{"formula": "Ni2TiIn", "sg": "P4/mmm", "xc": "r²SCAN", "n(Ni 3d) per atom summed over filled states": 8.9, "occupied Ni 3d band center relative to the Fermi level [eV]": -2.12, "n(Ti 3d) per atom summed over filled states": 2.9, "occupied Ti 3d band center relative to the Fermi level [eV]": -2.42, "n(In 5s) per atom summed over filled states": 1.1, "occupied In 5s band center relative to the Fermi level [eV]": -6.44}